- corundum-type V2O3 (R-3c), Ag substituting for V, 1 in 16: DFT (r2SCAN) density of states N(E) averaged over approximately E<sub>F</sub> ± 0.4 eV 0.413 states/eV per atom, spin polarization near E<sub>F</sub> 99.53 %, M<sub>tot</sub> per cell 28 μ_B, largest single-site spin moment (m<sub>max</sub>) 1.699 μ_B
- A15 Nb<sub>3</sub>Al (Pm-3n, cubic), Ga replacing Al, 25% Ga doping: DFT (r2SCAN) (remark: doubtful: the cells may differ in a second way, such as a distortion that only some of them made, so their differences needn't come from the stated change) density of states N(E) averaged over approximately E<sub>F</sub> ± 0.4 eV 1.193 states/eV per atom
- intermetallic FeCo<sub>2</sub>Pd<sub>3</sub> (Cm, monoclinic): DFT (r2SCAN) density of states N(E) averaged over approximately E<sub>F</sub> ± 0.4 eV 0.826 states/eV per atom, spin polarization near E<sub>F</sub> -64.93 %, largest single-site spin moment (m<sub>max</sub>) 3.112 μ_B
- intermetallic Nb<sub>6</sub>Mo<sub>5</sub>Al (C2/m, monoclinic), Zr replacing Nb (next to 2 Al, 6 Mo and 6 Nb), 1-in-12 replacement: hybrid DFT (HSE06) density of states N(E) averaged over approximately E<sub>F</sub> ± 0.4 eV 0.535 states/eV per atom
- intermetallic LaNiBi (P6<sub>3</sub>/mmc, hexagonal), In replacing Bi, 1-in-12 replacement: DFT (r2SCAN) density of states N(E) averaged over approximately E<sub>F</sub> ± 0.4 eV 0.541 states/eV per atom
- lanthanum ruthenium rhodium arsenide LaRuRhAs<sub>2</sub> (I-4m2, tetragonal), neutral La-site vacancy, periodic cell with 25 atoms: HISS density of states N(E) averaged over approximately E<sub>F</sub> ± 0.4 eV 0.330 states/eV per atom
- nickel selenide NiSe (R-3m, rhombohedral), Sb replacing Ni, 1-in-14 replacement: rVV10 density of states N(E) averaged over approximately E<sub>F</sub> ± 0.4 eV 0.849 states/eV per atom
- barium hafnium molybdenum oxide Ba<sub>2</sub>HfMoO<sub>6</sub> (Fm-3m, cubic), K replacing Ba, 1-in-8 replacement: DFT-PBEsol density of states N(E) averaged over approximately E<sub>F</sub> ± 0.4 eV 0.427 states/eV per atom, M<sub>tot</sub> per cell 0.000 μ_B, largest single-site spin moment (m<sub>max</sub>) 0.000 μ_B
- Sn<sub>6</sub>Te<sub>4</sub>S<sub>5</sub> (P1, triclinic): DFT (LDA) density of states N(E) averaged over approximately E<sub>F</sub> ± 0.4 eV 0.423 states/eV per atom
- Zr<sub>2</sub>CrIr<sub>2</sub>CuAl<sub>2</sub> (P-4m2, tetragonal): r2SCAN+rVV10 density of states N(E) averaged over approximately E<sub>F</sub> ± 0.4 eV 0.312 states/eV per atom, spin polarization near E<sub>F</sub> 51.11 %, largest single-site spin moment (m<sub>max</sub>) 3.314 μ_B
- intermetallic Y<sub>2</sub>AgCu<sub>4</sub>Ga<sub>3</sub> (C222, orthorhombic), Si replacing Ga (4-fold site), 1-in-9 replacement: DFT (LDA) density of states N(E) averaged over approximately E<sub>F</sub> ± 0.4 eV 0.525 states/eV per atom
- Ta5MoN6 (P31m), As substituting for N (next to 5 Ta), 1 in 18: DFT (r2SCAN) density of states N(E) averaged over approximately E<sub>F</sub> ± 0.4 eV 0.285 states/eV per atom
- tantalum cobalt telluride TaCo<sub>2</sub>Te<sub>3</sub> (P2<sub>1</sub>/m, monoclinic): SOGGA density of states N(E) averaged over approximately E<sub>F</sub> ± 0.4 eV 0.772 states/eV per atom, spin polarization near E<sub>F</sub> -35.28 %, largest single-site spin moment (m<sub>max</sub>) 1.257 μ_B
- intermetallic Mn<sub>2</sub>Fe<sub>4</sub>PdNi<sub>5</sub> (P2/m, monoclinic), Cr replacing Mn, 1-in-4 replacement: DFT (r2SCAN) (remark: doubtful) density of states N(E) averaged over approximately E<sub>F</sub> ± 0.4 eV 0.636 states/eV per atom, spin polarization near E<sub>F</sub> -50.94 %, M<sub>tot</sub> per cell 39.09 μ_B, largest single-site spin moment (m<sub>max</sub>) 3.776 μ_B
- strontium platinum zinc germanide Sr<sub>2</sub>Pt<sub>3</sub>ZnGe<sub>4</sub> (C222, orthorhombic), Sn replacing Ge (site 3 of 3), 1-in-12 replacement: hybrid DFT (HSE06) density of states N(E) averaged over approximately E<sub>F</sub> ± 0.4 eV 0.326 states/eV per atom
- Sr3Au2Sn2 (C2/m): rev-vdW-DF2 density of states N(E) averaged over approximately E<sub>F</sub> ± 0.4 eV 0.504 states/eV per atom